DFT results

ZnSiAsP in No. 9, Si-site vacancy (VSi) | r²SCAN with HSE06 band edges (remark: further charges may be stable) | transition level above valence band (+2/+1) 0.25 eV | transition level below conduction band (+2/+1) 1.56 eV | transition level above valence band (+1/0) 0.45 eV | transition level below conduction band (+1/0) 1.36 eV | transition level above valence band (0/-3) 1.40 eV | transition level below conduction band (0/-3) 0.41 eV
Ti4CO in No. 109, (100) surface, Ti termination above Ti2CO | r2SCAN | outer atoms move out from slab middle (Ti) -0.14 Å
BN, Ni hopping between interstitial positions, zinc-blende, doubly positive, unpaired electrons: 2 | HSE06 (remark: In earlier runs, with structures that HSE06 relaxed itself, its barrier was 1.55 eV, so r2SCAN's may not suit this or the later methods; this method missed its lab check) | migration barrier (in all three dimensions) 1.39 eV
Mg2(BO3)F in No. 62, Be incorporated on the B sublattice (BeB) | r²SCAN with HSE06 band edges | transition level above valence band (0/-1) 1.86 eV | transition level below conduction band (0/-1) 4.68 eV
monoclinic HfO2, La incorporated on the Hf sublattice complexed with Sc incorporated on the Hf sublattice (LaHf–ScHf) | HSE06 | net spin moment (charge -2) 0 μB
scheelite LuNbO4, interstitial Lu (Lu_i) | r²SCAN with HSE06 band edges | unpaired electrons (charge +3) 0.00 | unpaired electrons (charge +2) 1 | unpaired electrons (charge +1) 2 | unpaired electrons (charge 0) 1 | unpaired electrons (charge -1) 0.00
monoclinic ZrO2, Mg incorporated on the Zr sublattice complexed with Ta incorporated on the Zr sublattice (MgZr–TaZr) | HSE06 (remark: the host may rearrange around Mg_Zr–Ta_Zr(+1)) | metastable transition level above valence band (+1/0) 1.49 eV | metastable transition level below conduction band (+1/0) 3.72 eV
TaNb2Mn3 in No. 123, (103) surface, TaNb2Mn3 termination above TaNb2Mn3 | r2SCAN | tensile surface stress averaged over directions 3.9 N/m
UHBrCl in R3m | r²SCAN+rVV10 | layer thickness between outermost nuclei 3.76 Å | layer strain when freed 0.0 % | layer spacing in the crystal 6.74 Å | shortest contact between layers 3.76 Å
SrGd2O4 in No. 62, (100) surface, half a plane of Sr termination above O, O and Gd, from the bulk band edges | HSE06 | electron affinity -0.3 eV
ordered SrSe0.5S0.5 in No. 123, (100) surface, half a plane of SrSe termination above SrS, from the bulk band edges | HSE06 | ionization energy 5.3 eV
InGeS3 in No. 162 | r²SCAN+rVV10 | calculated layer band gap 2.18 eV | calculated layer least direct gap 2.53 eV
Ca2VO4 in Pbam, (201) surface, ending in Ca over O, from the bulk band edges | r²SCAN+U | electron affinity 1.8 eV
Cr3GeN in No. 113, neutral N-site vacancy (VN), at the N-rich extreme | r2SCAN | formation energy 2.4 eV
RbMnO2 in No. 2, (110) surface, Rb termination above Rb and Rb | r²SCAN+U | filled surface states above valence top 0.33 eV | tensile surface stress averaged over directions 0.3 N/m
Pr5Sn3 in No. 193, (0001) surface, Pr3Sn3 termination above 2 Pr | r2SCAN | work function 3.5 eV